amorphous InGaZnO_x (In/Ga/Zn molar ratio 2/1/2), O atom (neighbours Ga at 1.89 Å (which has 5 O), Zn at 2.07 Å (3 O), Zn at 2.07 Å (4 O), Zn at 2.12 Å (5 O), Zn at 2.32 Å (4 O); 3.16 Å from the defect) at an O vacancy (charge 0; the missing O was bonded to 1 Ga and 3 Zn; nearest metals Zn at 1.2 Å, Ga at 1.9 Å, Zn at 2.3 Å, Zn at 2.6 Å and Zn at 3.6 Å)
functional: LAK on r2SCAN geometries
remark: such values missed their lab check; a learned potential made the glass
C_Q(¹⁷O): -2.78 MHz
quadrupole asymmetry parameter η: 0.65

interstitial hydrogen close to the interface of SiO2 with the (001) face of silicon (model 3), 1.3 Å into the amorphous SiO2 from interface 1, bonded to 1 Si at charge +1, bonded to 1 Si at charge -1
functional: hybrid DFT (HSE06)
remark: one site in one model; its rebonding leaves an atom further out short of a bond; the H stays a proton, with its electrons on the stack's own atoms; this method missed its lab check
isotropic HFCC (29Si) of the atom with the largest spin population, charge state 0: -202.5 MHz

iridium monosilicide (Pnma, no. 62), MnP-type structure, axes b < a < c, in tension along [001], other stresses relaxed
functional: DFT (r2SCAN)
remark: this method missed its lab check
theoretical tensile strength, taken at the first true-stress peak: 26.8 GPa
σ_ideal/E: 0.133

aqueous Cd(OH)(H2O)2-TeH + HF reaction (Cd–Te cleavage, CdTe cluster model), 3 further explicit waters, etchant at 1 mol/L, a path on which the metal first binds the new group
functional: ωB97M-V/SMD//B3LYP-D4
remark: this method missed its lab check; the metal has fewer neighbors than in many solids, so may react far more easily than its film; the metal may hold too few waters; ωB97M-V's barriers on metals are below measured ones
gas-phase electronic energy component of the Gibbs free energy of activation at 25 °C: 98.0 kJ/mol
ΔΔG‡_solv (continuum model, 25 °C): -29.0 kJ/mol
ΔZPE‡ at 25 °C: -4.4 kJ/mol
thermal enthalpy component of the free energy barrier at 25 °C: -0.4 kJ/mol
contribution of the entropy of activation to ΔG‡ at 25 °C (−TΔS‡): 1.5 kJ/mol